[SevenNet-l3i5 (machine-learned potential)] Ca₂Ni₃ in P3̄m1, #164: E_form = -0.15 eV per atom
[DFT (LDA)] CdNi₆Ta in P4/mmm, #123, under biaxial strain of -3% in the (001) plane: DOS within ~0.2 eV of E_F = 0.639 states/eV per atom, ΔE vs. the undeformed cell = 20.93 meV atom⁻¹, half-trace of the in-plane stress tensor (compression negative) = -10.25 GPa
[hybrid DFT (HSE06)] BaIrK₂O₄ in I4̄m2, #119, under biaxial strain of +1% in the (001) plane: largest local magnetic moment (spin contribution) = 1.735 Bohr magnetons, ΔE vs. the undeformed cell = 1.461 meV atom⁻¹, half-trace of the in-plane stress tensor (compression negative) = 1.744 GPa
[DFT (LDA)] RuAgF6 in R-3: largest local magnetic moment (spin contribution) = 1.462 Bohr magnetons
[r2SCAN+D3(BJ)] BrH₃Sn in Pmn2₁, #31: computed VBM–CBM gap = 4.11 eV
[optB86b-vdW] BaMn2Al2 in I4/mmm: DOS within ~0.2 eV of E_F = 1.361 states/eV per atom, largest local magnetic moment (spin contribution) = 3.213 Bohr magnetons
[MACE-MPA-0 (machine-learned potential)] Co₂InMnN in P4/mmm, #123, +1.6% uniaxial deformation along [001], cell otherwise fixed: ΔE vs. the undeformed cell = 2.722 meV atom⁻¹, σ (uniaxial, tension positive) = 4.635 GPa
[HSE12] ordered InAs₀.₈₇₅Sb₀.₁₂₅ in P4̄m2, #115, +3.6% (001) biaxial strain, out-of-plane dimension fixed (remark: doubtful: the k-mesh, or the interpolation on it, may be too coarse): ΔE vs. the undeformed cell = 31.05 meV atom⁻¹, half-trace of the in-plane stress tensor (compression negative) = 3.860 GPa
[DFT (PBEsol)] BiIn in Fm3̄m, #225: c44 = 1.06 GPa, Poisson's ratio ν_H in the Hill approximation = 0.405
[MEAM (force field)] CoMn₅ in Cmmm, #65: lowest optical-branch frequency at the BZ center (negative for an imaginary mode) = 127.9 cm⁻¹
[MACE-MPA-0 (machine-learned potential)] Fe₆NiPt in Fm3̄m, #225: mean atomic volume = 12.4 Å^3/atom
[DFT (PBEsol)] Cr6N in P-31m: mass per unit volume = 7.347 g/cc, ⟨d_NN⟩ = 1.893 Å, lattice parameter along the a axis = 4.486 Å, lattice parameter c = 4.228 Å, avg. 1NN shell distance (Cr site) = 1.893 Å
[RPA@r2SCAN] AgBiTe₂ in R3̄m, #166, initial symmetry P3̄m1 (remark: doubtful: it includes the strain energy of another functional's geometry): E − E(R3m) = -176.8 meV atom⁻¹
[DFT (r2SCAN)] Hf₃InO in Cmcm, #63: mean atomic volume = 17.6 Å^3/atom
[hybrid DFT (HSE06)] AgAl₂Pd₆ in Fmmm, #69: mean atomic volume = 14.9 Å^3/atom
[EAM (force field)] Co₃NiPd₂ in Imma, #74 (remark: doubtful: it relaxed to a cell whose proportions differ from the given one's by over 8%): mean atomic volume = 12.5 Å^3/atom